When one impact of a neutral 8 eV He atom on pristine W(100) (normal incidence, impact parameter 1.87 Å to a topmost W and 0.60 Å to a second W 1.5 Å below the top, T = 0 K) is calculated with r2SCAN molecular dynamics (remark: not checked against measurements; one trajectory, not a mean), the number of target bonds broken and not re-formed is 0.00. When one impact of a neutral 25 eV Xe atom on bare Mo(110) (incident along the normal, aimed at a point 0.1 Å from the highest Mo atom, on a line that passes 0.10 Å from Mo at the top and 1.47 Å from Mo 2.1 Å below the top, slab at 0 K) is calculated with r2SCAN molecular dynamics (remark: not checked against measurements; one trajectory, not a mean), the number of target bonds broken and not re-formed is 0.00.